Computed values

compound & system & theory & highest occupied level of the slab's upper half (relative to vacuum) [eV] & lowest unoccupied level of the slab's upper half (relative to vacuum) [eV] \\
\hline
AlN (10$\bar{1}$0) surface, bare before adsorption, with 2.2 × 10¹⁴ F atoms/cm² adsorbed & lateral cell area of 0.93 nm² & HSE06//r2SCAN+rVV10 & -7.49 & -5.29 \\